DFT results

Within r²SCAN+U+rVV10, VOI (Pmmn, #59) is found to have a mean Bader charge (V) of 1.79 e, a mean Bader charge (O) of -1.30 e and a mean Bader charge (I) of -0.49 e.

Within r²SCAN+U, LaNp2O6 (P-1, #2) is found to have a volume of 13.8 Å³ per atom.

Within r²SCAN, La4RuPd3 (Pmm2, #25) is found to have a resistivity times mean free path along worst axis of 22.7 ×10⁻¹⁶ Ω m².

Zr2Ir12Si7 (P-3, #147) was studied in r²SCAN, where its mean Bader charge (Zr) equals 1.90 e, its mean Bader charge (Ir) equals -1.21 e and its mean Bader charge (Si) equals 1.54 e.

Within r²SCAN, Cu7Ag3 (P4/mmm) is found to have a reflectance (450 nm) of 63 %, a reflectance (550 nm) of 73 %, a reflectance (633 nm) of 82 % and a reflectance (650 nm) of 83 %.

CrAmTeO6 (P-31c, #163) was studied in r²SCAN+U shifted to the HSE06 gap, where its refractive index at long wavelengths equals 1.94, its electronic permittivity equals 3.78, its refractive index at 589 nm equals 1.98, its birefringence at long wavelengths equals 0.041, its birefringence at 589 nm equals 0.043 and its Abbe number equals 34.

La5Ni2Cu (I4/mcm, #140) was studied in r²SCAN, where its electrons per atom (filled shells, Cu 3d) equals 9.7 and its band centre from the Fermi level (filled shells, Cu 3d) equals -2.85 eV.

K2NaV3F12 (R-3, #148) was studied in r²SCAN+U, where its distance to the next valence band of its spin equals 0.00 eV.